neutral Sc atom interacting with a neutral Zr atom in vacuum, lowest electronic state found | scalar-relativistic r²SCAN | energy of the next electron configuration found above the lowest (0.25 Å apart): 0.63 eV | energy of the next electron configuration found above the lowest (0.3 Å apart): 0.63 eV | energy of the next electron configuration found above the lowest (0.35 Å apart): 0.19 eV | energy of the next electron configuration found above the lowest (0.45 Å apart): 0.75 eV | energy of the next electron configuration found above the lowest (0.5 Å apart): 0.35 eV | energy of the next electron configuration found above the lowest (0.8 Å apart): 0.68 eV
neutral Ti atom interacting with a neutral Ir atom in vacuum, lowest electronic state found | scalar-relativistic r²SCAN | energy of the next electron configuration found above the lowest (0.35 Å apart): 0.02 eV | energy of the next electron configuration found above the lowest (0.45 Å apart): 0.13 eV | energy of the next electron configuration found above the lowest (0.5 Å apart): 0.12 eV | energy of the next electron configuration found above the lowest (0.7 Å apart): 0.92 eV | energy of the next electron configuration found above the lowest (0.8 Å apart): 0.87 eV | energy of the next electron configuration found above the lowest (0.9 Å apart): 0.85 eV
neutral Ni atom interacting with a neutral Cd atom in vacuum, lowest electronic state found | scalar-relativistic r²SCAN | energy of the next electron configuration found above the lowest (0.3 Å apart): 0.98 eV | energy of the next electron configuration found above the lowest (0.5 Å apart): 0.56 eV | energy of the next electron configuration found above the lowest (0.8 Å apart): 0.23 eV | energy of the next electron configuration found above the lowest (0.9 Å apart): 0.47 eV | energy of the next electron configuration found above the lowest (1 Å apart): 0.09 eV | energy of the next electron configuration found above the lowest (1.1 Å apart): 0.27 eV
neutral F atom interacting with a neutral K atom in vacuum, lowest electronic state found | scalar-relativistic r²SCAN | energy of the next electron configuration found above the lowest (0.45 Å apart): 0.46 eV | energy of the next electron configuration found above the lowest (0.6 Å apart): 0.74 eV | energy of the next electron configuration found above the lowest (0.7 Å apart): 0.86 eV
an isolated pair of neutral Ga and Tc atoms, lowest electronic state found | scalar-relativistic r²SCAN | energy of the next electron configuration found above the lowest (1.4 Å apart): 0.47 eV | energy of the next electron configuration found above the lowest (1.5 Å apart): 0.08 eV | energy of the next electron configuration found above the lowest (1.6 Å apart): 0.24 eV | energy of the next electron configuration found above the lowest (2 Å apart): 0.88 eV | energy of the next electron configuration found above the lowest (2.2 Å apart): 0.47 eV
neutral Co atom interacting with a neutral Nb atom in vacuum, lowest electronic state found | scalar-relativistic r²SCAN | energy of the next electron configuration found above the lowest (1.8 Å apart): 0.09 eV | energy of the next electron configuration found above the lowest (2 Å apart): 0.34 eV
neutral S atom interacting with a neutral Cr atom in vacuum, lowest electronic state found | scalar-relativistic r²SCAN | energy of the next electron configuration found above the lowest (0.4 Å apart): 0.38 eV | energy of the next electron configuration found above the lowest (0.45 Å apart): 0.73 eV | energy of the next electron configuration found above the lowest (0.8 Å apart): 0.11 eV | energy of the next electron configuration found above the lowest (0.9 Å apart): 0.03 eV | energy of the next electron configuration found above the lowest (1 Å apart): 0.01 eV | energy of the next electron configuration found above the lowest (1.1 Å apart): 0.04 eV
neutral Te atom interacting with a neutral Cs atom in vacuum, lowest electronic state found | scalar-relativistic r²SCAN | energy of the next electron configuration found above the lowest (0.35 Å apart): 0.46 eV | energy of the next electron configuration found above the lowest (0.6 Å apart): 0.68 eV | energy of the next electron configuration found above the lowest (0.8 Å apart): 0.23 eV | energy of the next electron configuration found above the lowest (0.9 Å apart): 0.47 eV | energy of the next electron configuration found above the lowest (1 Å apart): 0.60 eV | energy of the next electron configuration found above the lowest (1.1 Å apart): 0.48 eV
neutral As atom interacting with a neutral Tc atom in vacuum, lowest electronic state found | scalar-relativistic r²SCAN | energy of the next electron configuration found above the lowest (0.9 Å apart): 0.31 eV | energy of the next electron configuration found above the lowest (1 Å apart): 0.27 eV | energy of the next electron configuration found above the lowest (1.1 Å apart): 0.57 eV | energy of the next electron configuration found above the lowest (1.2 Å apart): 0.34 eV | energy of the next electron configuration found above the lowest (1.4 Å apart): 0.70 eV | energy of the next electron configuration found above the lowest (1.5 Å apart): 0.33 eV
an isolated pair of neutral Tc and W atoms, lowest electronic state found | scalar-relativistic r²SCAN | energy of the next electron configuration found above the lowest (0.35 Å apart): 0.13 eV | energy of the next electron configuration found above the lowest (0.4 Å apart): 0.10 eV | energy of the next electron configuration found above the lowest (0.45 Å apart): 0.12 eV | energy of the next electron configuration found above the lowest (0.5 Å apart): 0.25 eV | energy of the next electron configuration found above the lowest (0.6 Å apart): 0.79 eV | energy of the next electron configuration found above the lowest (0.7 Å apart): 0.39 eV
neutral Be atom interacting with a neutral Se atom in vacuum, lowest electronic state found | scalar-relativistic r²SCAN | energy of the next electron configuration found above the lowest (0.125 Å apart): 0.36 eV | energy of the next electron configuration found above the lowest (0.15 Å apart): 0.83 eV | energy of the next electron configuration found above the lowest (0.25 Å apart): 0.98 eV | energy of the next electron configuration found above the lowest (0.3 Å apart): 0.94 eV
neutral Sc atom interacting with a neutral Cr atom in vacuum, lowest electronic state found | scalar-relativistic r²SCAN | energy of the next electron configuration found above the lowest (0.3 Å apart): 0.77 eV | energy of the next electron configuration found above the lowest (0.35 Å apart): 0.86 eV | energy of the next electron configuration found above the lowest (0.4 Å apart): 0.54 eV | energy of the next electron configuration found above the lowest (0.45 Å apart): 0.21 eV | energy of the next electron configuration found above the lowest (0.5 Å apart): 0.10 eV | energy of the next electron configuration found above the lowest (0.9 Å apart): 0.32 eV
neutral C atom interacting with a neutral Sb atom in vacuum, lowest electronic state found | scalar-relativistic r²SCAN | energy of the next electron configuration found above the lowest (0.4 Å apart): 0.56 eV | energy of the next electron configuration found above the lowest (0.7 Å apart): 0.12 eV | energy of the next electron configuration found above the lowest (0.8 Å apart): 0.30 eV | energy of the next electron configuration found above the lowest (0.9 Å apart): 0.09 eV | energy of the next electron configuration found above the lowest (1 Å apart): 0.92 eV | energy of the next electron configuration found above the lowest (1.8 Å apart): 0.97 eV
neutral Li atom interacting with a neutral Sc atom in vacuum, lowest electronic state found | scalar-relativistic r²SCAN | energy of the next electron configuration found above the lowest (0.1 Å apart): 0.38 eV | energy of the next electron configuration found above the lowest (0.125 Å apart): 0.58 eV | energy of the next electron configuration found above the lowest (0.15 Å apart): 0.52 eV | energy of the next electron configuration found above the lowest (0.2 Å apart): 0.59 eV | energy of the next electron configuration found above the lowest (0.45 Å apart): 0.96 eV | energy of the next electron configuration found above the lowest (0.5 Å apart): 0.41 eV
neutral F atom interacting with a neutral Sc atom in vacuum, lowest electronic state found | scalar-relativistic r²SCAN | energy of the next electron configuration found above the lowest (0.9 Å apart): 0.55 eV | energy of the next electron configuration found above the lowest (1 Å apart): 0.02 eV | energy of the next electron configuration found above the lowest (1.1 Å apart): 0.31 eV | energy of the next electron configuration found above the lowest (1.2 Å apart): 0.41 eV | energy of the next electron configuration found above the lowest (1.3 Å apart): 0.36 eV | energy of the next electron configuration found above the lowest (1.4 Å apart): 0.23 eV
neutral Al atom interacting with a neutral Fe atom in vacuum, lowest electronic state found | scalar-relativistic r²SCAN | energy of the next electron configuration found above the lowest (2.2 Å apart): 0.37 eV
an isolated pair of neutral Cu and Pt atoms, lowest electronic state found | scalar-relativistic r²SCAN | energy of the next electron configuration found above the lowest (0.35 Å apart): 0.22 eV | energy of the next electron configuration found above the lowest (0.4 Å apart): 0.15 eV | energy of the next electron configuration found above the lowest (0.45 Å apart): 0.42 eV | energy of the next electron configuration found above the lowest (1.4 Å apart): 0.92 eV | energy of the next electron configuration found above the lowest (1.5 Å apart): 0.66 eV | energy of the next electron configuration found above the lowest (1.6 Å apart): 0.48 eV
an isolated pair of neutral B and Ag atoms, lowest electronic state found | scalar-relativistic r²SCAN | energy of the next electron configuration found above the lowest (1.6 Å apart): 0.27 eV | energy of the next electron configuration found above the lowest (1.8 Å apart): 0.33 eV
neutral V atom interacting with a neutral Ni atom in vacuum, lowest electronic state found | scalar-relativistic r²SCAN | energy of the next electron configuration found above the lowest (1.4 Å apart): 0.08 eV | energy of the next electron configuration found above the lowest (1.5 Å apart): 0.06 eV | energy of the next electron configuration found above the lowest (1.6 Å apart): 0.05 eV | energy of the next electron configuration found above the lowest (1.8 Å apart): 0.07 eV | energy of the next electron configuration found above the lowest (2 Å apart): 0.08 eV
an isolated pair of neutral V and Te atoms, lowest electronic state found | scalar-relativistic r²SCAN | energy of the next electron configuration found above the lowest (0.3 Å apart): 0.47 eV | energy of the next electron configuration found above the lowest (0.6 Å apart): 0.99 eV | energy of the next electron configuration found above the lowest (0.7 Å apart): 0.16 eV | energy of the next electron configuration found above the lowest (0.8 Å apart): 0.90 eV | energy of the next electron configuration found above the lowest (1 Å apart): 0.39 eV | energy of the next electron configuration found above the lowest (1.1 Å apart): 0.20 eV
neutral Ti atom interacting with a neutral Ba atom in vacuum, lowest electronic state found | scalar-relativistic r²SCAN | energy of the next electron configuration found above the lowest (0.4 Å apart): 0.56 eV | energy of the next electron configuration found above the lowest (0.45 Å apart): 0.76 eV | energy of the next electron configuration found above the lowest (0.5 Å apart): 0.67 eV | energy of the next electron configuration found above the lowest (0.6 Å apart): 0.50 eV | energy of the next electron configuration found above the lowest (1 Å apart): 0.23 eV | energy of the next electron configuration found above the lowest (1.1 Å apart): 0.01 eV
neutral He atom interacting with a neutral Sr atom in vacuum, lowest electronic state found | scalar-relativistic r²SCAN | energy of the next electron configuration found above the lowest (0.3 Å apart): 0.15 eV | energy of the next electron configuration found above the lowest (0.35 Å apart): 0.38 eV | energy of the next electron configuration found above the lowest (0.4 Å apart): 0.45 eV | energy of the next electron configuration found above the lowest (0.45 Å apart): 0.21 eV | energy of the next electron configuration found above the lowest (0.5 Å apart): 0.03 eV | energy of the next electron configuration found above the lowest (0.6 Å apart): 0.27 eV
neutral Rb atom interacting with a neutral Hf atom in vacuum, lowest electronic state found | scalar-relativistic r²SCAN | energy of the next electron configuration found above the lowest (0.9 Å apart): 0.87 eV | energy of the next electron configuration found above the lowest (1 Å apart): 0.36 eV | energy of the next electron configuration found above the lowest (1.1 Å apart): 0.10 eV | energy of the next electron configuration found above the lowest (1.2 Å apart): 0.57 eV | energy of the next electron configuration found above the lowest (1.3 Å apart): 0.06 eV | energy of the next electron configuration found above the lowest (1.4 Å apart): 0.46 eV
neutral Li atom interacting with a neutral Os atom in vacuum, lowest electronic state found | scalar-relativistic r²SCAN | energy of the next electron configuration found above the lowest (1.4 Å apart): 0.81 eV | energy of the next electron configuration found above the lowest (1.6 Å apart): 0.90 eV | energy of the next electron configuration found above the lowest (1.8 Å apart): 0.55 eV | energy of the next electron configuration found above the lowest (2 Å apart): 0.35 eV
neutral Sr atom interacting with a neutral Au atom in vacuum, lowest electronic state found | scalar-relativistic r²SCAN | energy of the next electron configuration found above the lowest (1.4 Å apart): 0.35 eV | energy of the next electron configuration found above the lowest (1.5 Å apart): 0.15 eV | energy of the next electron configuration found above the lowest (1.6 Å apart): 0.06 eV | energy of the next electron configuration found above the lowest (1.8 Å apart): 0.46 eV | energy of the next electron configuration found above the lowest (2 Å apart): 0.81 eV
neutral Y atom interacting with a neutral Ru atom in vacuum, lowest electronic state found | scalar-relativistic r²SCAN | energy of the next electron configuration found above the lowest (0.3 Å apart): 0.61 eV | energy of the next electron configuration found above the lowest (0.4 Å apart): 0.77 eV | energy of the next electron configuration found above the lowest (0.45 Å apart): 0.33 eV | energy of the next electron configuration found above the lowest (0.5 Å apart): 0.62 eV | energy of the next electron configuration found above the lowest (0.6 Å apart): 0.73 eV | energy of the next electron configuration found above the lowest (0.7 Å apart): 0.63 eV
neutral Al atom interacting with a neutral La atom in vacuum, lowest electronic state found | scalar-relativistic r²SCAN | energy of the next electron configuration found above the lowest (0.8 Å apart): 0.10 eV | energy of the next electron configuration found above the lowest (0.9 Å apart): 0.12 eV | energy of the next electron configuration found above the lowest (1 Å apart): 0.53 eV | energy of the next electron configuration found above the lowest (1.2 Å apart): 0.57 eV | energy of the next electron configuration found above the lowest (1.3 Å apart): 0.54 eV | energy of the next electron configuration found above the lowest (1.4 Å apart): 0.97 eV
neutral Si atom interacting with a neutral Y atom in vacuum, lowest electronic state found | scalar-relativistic r²SCAN | energy of the next electron configuration found above the lowest (0.6 Å apart): 0.57 eV | energy of the next electron configuration found above the lowest (0.7 Å apart): 0.50 eV | energy of the next electron configuration found above the lowest (0.8 Å apart): 0.90 eV | energy of the next electron configuration found above the lowest (0.9 Å apart): 0.17 eV | energy of the next electron configuration found above the lowest (1 Å apart): 0.31 eV | energy of the next electron configuration found above the lowest (1.1 Å apart): 0.84 eV
neutral Ta atom interacting with a neutral Au atom in vacuum, lowest electronic state found | scalar-relativistic r²SCAN | energy of the next electron configuration found above the lowest (1.6 Å apart): 0.17 eV | energy of the next electron configuration found above the lowest (1.8 Å apart): 0.08 eV | energy of the next electron configuration found above the lowest (2 Å apart): 0.16 eV | energy of the next electron configuration found above the lowest (2.2 Å apart): 0.07 eV
neutral S atom interacting with a neutral Xe atom in vacuum, lowest electronic state found | scalar-relativistic r²SCAN | energy of the next electron configuration found above the lowest (0.25 Å apart): 0.34 eV | energy of the next electron configuration found above the lowest (0.3 Å apart): 0.96 eV | energy of the next electron configuration found above the lowest (0.35 Å apart): 0.48 eV | energy of the next electron configuration found above the lowest (0.5 Å apart): 0.47 eV | energy of the next electron configuration found above the lowest (0.9 Å apart): 0.59 eV | energy of the next electron configuration found above the lowest (2.4 Å apart): 0.67 eV
neutral Al atom interacting with a neutral Kr atom in vacuum, lowest electronic state found | scalar-relativistic r²SCAN | energy of the next electron configuration found above the lowest (0.6 Å apart): 0.29 eV | energy of the next electron configuration found above the lowest (0.7 Å apart): 0.44 eV | energy of the next electron configuration found above the lowest (0.8 Å apart): 0.20 eV | energy of the next electron configuration found above the lowest (0.9 Å apart): 0.33 eV | energy of the next electron configuration found above the lowest (1 Å apart): 0.87 eV | energy of the next electron configuration found above the lowest (2.8 Å apart): 0.85 eV
neutral Te atom interacting with a neutral Lu atom in vacuum, lowest electronic state found | scalar-relativistic r²SCAN | energy of the next electron configuration found above the lowest (1.3 Å apart): 0.07 eV | energy of the next electron configuration found above the lowest (1.4 Å apart): 0.58 eV | energy of the next electron configuration found above the lowest (1.5 Å apart): 0.73 eV | energy of the next electron configuration found above the lowest (1.6 Å apart): 0.04 eV | energy of the next electron configuration found above the lowest (1.8 Å apart): 0.96 eV